Crystal	Case	Method	Remark	Activation barrier from the separately adsorbed reactants [eV]
the reaction CH2CCH(CH2)O* + O* → CH2CH(O)CCH* + OH* on Ir(100)	-	optB88-vdW//rev-vdW-DF2	the same calculation in rev-vdW-DF2 missed its lab check	0.87
the reaction NiCl2* + Si* → NiCl* + SiCl* on Ni/Si-terminated NiSi(010) (axes b < a < c)	-	RPBE//rev-vdW-DF2	the barrier may be too low, as DFT didn't follow the whole path	0.33
reaction MoO2(acac)2* + O* → MoO2(acac)* + CH3C(O)2CHC(CH3)O* on Mo(321) precovered with 7.8 O per nm²	1.67 nm² cell, acac: acetylacetonate	r2SCAN+rVV10//rev-vdW-DF2	the same calculation in rev-vdW-DF2 missed its lab check on clean surfaces' barriers; the layer rearranges into a higher form than its reference, and a lower one may exist; only an estimate, as no saddle converged	2.78
reaction Al(N(CH3)2)3* + ZrI4* → Al(N(CH3)2)3I* + ZrI3* on Al-terminated D023-ZrAl3(110)	-	rev-vdW-DF2	this method missed its lab check; a lower path, on which other bonds change too, may exist	1.53